| Crystal | Space group | System | Functional | Remark | Result |
|---|---|---|---|---|---|
| ordered Mg0.5Zn0.5Se | P-4m2 | point defect Ru_Zn, ordered alloy | r2SCAN+rVV10 | the spin is unsure | local magnetic moment on the Ru atom in charge state -1, within its PAW sphere 2.30 μ_B |
| rhombohedral barium titanate | R3m | point defect Ru_i | r²SCAN | the spin is unsure; a lower state may be missing | local magnetic moment on the Ru atom in charge state +1, within its PAW sphere 0.85 μ_B |